Simulation summary

r2SCAN+rVV10//rev-vdW-DF2 run on cyclo[CCCHCHCCHCHCH](ads) on Rh(100) (remark: the same calculation in rev-vdW-DF2 missed its lab check) finished: formation energy (against CH4(g) and H2(g)) = 8.87 eV